Computed values

Ta(CH3O)4(NH)(ads) → Ta(CH3O)4N(ads) + H(ads) on ε-TaN(10-11) (N termination) by rev-vdW-DF2 (remark: this method missed its lab check) => activation barrier relative to the adsorbed reactant 0.94 eV
PCH3* → CH3* + P* step on the (101) face of Al/Cu-terminated θ-CuAl2 by RPBE//rev-vdW-DF2 => activation barrier relative to the adsorbed reactant 1.26 eV
reaction Ir(acac)(CO)* → Ir(acac)* + CO* on Si-terminated IrSi(011) (axes b < a < c), acac: acetylacetonate by optB88-vdW//rev-vdW-DF2 (remark: the same calculation in rev-vdW-DF2 missed its lab check) => activation barrier relative to the adsorbed reactant 1.49 eV
AlH3(N(CH3)3)* → AlH2(N(CH3)3)* + H* on Ru(0001) precovered with 11.8 F per nm², slab area 1.02 × 10⁻¹⁴ cm² per cell by optB88-vdW//rev-vdW-DF2 (remark: the same calculation in rev-vdW-DF2 missed its lab check on clean surfaces' barriers; an adsorbed state may be short-lived; it may split as it lands; the saddle has no imaginary mode on a rigid slab; the saddle is mainly another motion than the bond's breaking) => activation barrier relative to the adsorbed reactant 0.00 eV
reaction HI* → H* + I* on Si-terminated NbSi2(10-12) precovered with 5.2 I per nm², slab area 1.53 × 10⁻¹⁴ cm² per cell by rev-vdW-DF2 (remark: this method missed its lab check on clean surfaces' barriers; the surface itself rearranges; the saddle is mainly another motion than the bond's breaking) => activation barrier relative to the adsorbed reactant 0.17 eV, reverse activation energy relative to the separately adsorbed products 1.28 eV, ΔETS relative to the clean surface (gas-phase reference for both) -0.11 eV
*C2H5 → *C2H4 + *H on Mo5Si3(110) (Si-terminated) by rev-vdW-DF2 (remark: this method missed its lab check) => activation barrier relative to the adsorbed reactant 1.15 eV
H2* → 2 H* on Cp-precovered Mo(321) (2.4 Cp/nm²), slab area 1.67 × 10⁻¹⁴ cm² per cell by optB88-vdW//rev-vdW-DF2 (remark: the same calculation in rev-vdW-DF2 missed its lab check on clean surfaces' barriers; the layer has a lower arrangement that the search missed) => activation barrier relative to the adsorbed reactant 0.14 eV, reverse activation energy relative to the separately adsorbed products 1.04 eV, energy of the activated complex relative to the reactant in the gas phase -0.28 eV
SiH3Cl(ads) → SiH3(ads) + Cl(ads) on HfSi(210) (Si termination, b < c < a setting) by rev-vdW-DF2 (remark: this method missed its lab check; it probably has a faster way to split) => activation barrier relative to the adsorbed reactant 0.02 eV, energy of the activated complex relative to the reactant in the gas phase -1.56 eV